Ge(100)-(2×1), with one I on each dimer atom, etch step (*Ge)2(*GeI)GeI + Cl2(g) → (*Ge)2GeICl + *GeICl (Cl2 breaking the Ge-Ge dimer bond), 1.28 nm² cell / rev-vdW-DF2//r2SCAN+rVV10 (remark: not checked against measurements) / adsorption energy before reaction (negative if bound): -0.27 eV / reaction energy (from the separated reactants to the product): -0.51 eV / reaction energy (from the separated reactants to the product, at the best site found): -0.81 eV
α-quartz SiO2(0001) with 9.7 F per nm², etch step (*O)SiF3 + CH3F(g) → *OCH3 + SiF4(g) (CH3F breaking the last Si-O back bond; once the site has reacted with 1 HF), 1.44 nm² cell / HSE06-D3(BJ)//r2SCAN+rVV10 (remark: not checked against measurements) / adsorption energy before reaction (negative if bound): -0.21 eV
H-terminated Si(100)-(2×1) (one H per dimer atom), etch step Br2(g) → Br (held as an anion, near the surface but with no covalent bond to it) + Br (on a further Si and its neighbour Si), with the surface's Si-Si parted (the first reaction of Br2 near the Si-Si dimer bond of (*Si)2(*SiH)SiBr), 1.18 nm² surface cell / RPBE//r2SCAN+rVV10 (remark: not checked against measurements) / adsorption energy before reaction (negative if bound): 0.10 eV / reaction energy (from the separated reactants to the product): 0.76 eV